Computed values

When MnRh<sub>3</sub>Ti<sub>4</sub> (P4/mmm) is calculated with DFT-r2SCAN, the volume per atom is 14.2 Å³ per atom.

We ran DFT-r2SCAN on MgIr2Al (P4/mmm) and found that its volume per atom is 14.0 Å³ per atom.

We ran r2SCAN+U on CrLi<sub>3</sub>Mn<sub>3</sub>O<sub>8</sub> (C2/m) and found that its volume per atom is 9.5 Å³ per atom.

When FeZn (P4/mmm) is calculated with DFT-r2SCAN, the volume per atom is 12.5 Å³ per atom.

When Nd3CBr5 (P-1, triclinic) is calculated with r2SCAN+rVV10, the volume per atom is 30.1 Å³ per atom.

We ran DFT-r2SCAN on CuLaSSe<sub>2</sub>Sn (Cmcm) and found that its volume per atom is 24.7 Å³ per atom.

When La<sub>3</sub>Mg<sub>3</sub>Ni<sub>2</sub> (C2/m) is calculated with DFT-r2SCAN, the volume per atom is 25.2 Å³ per atom.

When CaZn3Si2 (C2/m) is calculated with DFT-r2SCAN, the volume per atom is 17.8 Å³ per atom.